Computed values

| Compound | Symmetry | System | Theory | Density of states within about 0.2 eV of the Fermi level [states/eV per atom] |
|---|---|---|---|---|
| Hf2MoPd | P4/mmm | (110) surface, 7.0 Å film | MS1 | 1.024 |